First-principles data

compound, theory, result
substitutional Pt at a site 3.0 Å below the Ru(10-10) surface, rev-vdW-DF2, z(Pt) − z(top atoms of clean surface) -3.01 Å; deviation of the platinum atom from the regular lattice position 0.01 Å; d_min(Pt–Ru) 2.68 Å; q_Bader(Pt) -0.46 e; maximum atomic displacement d_max in the host 0.04 Å
substitutional Pt at a site 5.2 Å below the Rh(110) surface, rev-vdW-DF2, z(Pt) − z(top atoms of clean surface) -5.23 Å; deviation of the platinum atom from the regular lattice position 0.00 Å; d_min(Pt–Rh) 2.67 Å; q_Bader(Pt) -0.26 e; maximum atomic displacement d_max in the host 0.03 Å